Compound  Symmetry  System  Theory  Remark  Specific surface energy [J m-2]
hexagonal Er6RuPd2  P-62m  (0001)-oriented surface  r2SCAN  -  1.04
orthorhombic Er4Mg3Si2  Cmmm  (010)-oriented surface  r2SCAN  -  1.12
BaPdGa6  P4/mmm  (102) surface  r2SCAN+rVV10  -  1.07
triclinic Cu2Mo4O13  P-1  (001)-oriented surface  r2SCAN  -  0.31
orthorhombic SrIrZn  Cmcm  (010)-oriented surface  r2SCAN  -  0.89
trigonal La2Al3Si3  P3m1  (01-13)-oriented surface  r2SCAN  -  1.01
cubic Ca3CdS4  Pm-3m  (100)-oriented surface  r2SCAN+rVV10  -  0.56
rhombohedral Y2Mg2Si2Te  R3m  (0001)-oriented surface  r2SCAN+rVV10  -  0.58
Hf10PdC8S4  P2/m  (001) surface  r2SCAN  -  0.54
tetragonal Ni5PtZn2  P-4m2  (111)-oriented surface  r2SCAN  -  1.95
Mg2MnN2  P-3m1  (0001) surface  r2SCAN+rVV10  -  0.75
MnNi2CdSb2  I-42d  (103) surface  r2SCAN  -  1.06
AcGa2  P6/mmm  (10-11) surface  r2SCAN+rVV10  -  1.08
Sr16Bi8Sc7RhO48  P-1  (1-10) surface  r2SCAN  may be polar  1.20
CsCdAlTe3  C2221  (110) surface  r2SCAN+rVV10  -  0.16
TiSi2-type titanium digermanide  -  (111)-oriented surface  r2SCAN+rVV10  -  1.50